r2SCAN run on Sr₃CaRuN₄ (space group P1, No. 1) (remark: doubtful: the cell and its end members may not have kept one structure) finished: enthalpy of mixing ΔH_mix from the P1̄ end members Ca₄RuN₄ and Sr₄RuN₄ = 8.626 meV per atom
AM05 run on Sr₅Ca₃Ru₂N₈ (space group P1, No. 1) (remark: doubtful: it includes the strain energy of another functional's geometry) finished: enthalpy of mixing ΔH_mix from the P1̄ end members Ca₄RuN₄ and Sr₄RuN₄ = 2.968 meV per atom